Q: What does rev-vdW-DF2 give for rhombohedral tin scandium telluride (SnSc2Te4) in R-3m?
A: The density of states within about 0.2 eV of the Fermi energy is 0.896 states/eV per atom and the energy per atom referenced to the I-4m2 structure is 493.1 meV per atom.